Calculations on C₁₂H₄B₂Br₂Cl₄ [C2/c] with r2SCAN+rVV10 shifted to the HSE06 gap yield a calculated E_onset − E_g of 0.53 eV, a direct optical absorption onset E_onset at 10 μm⁻¹ of 3.27 eV, a linear absorption coefficient (direct transitions, 589 nm) of 0.00 per μm and an ideal solar conversion efficiency of a 0.5 micron thick PV cell without phonon-assisted absorption of 3.7 %.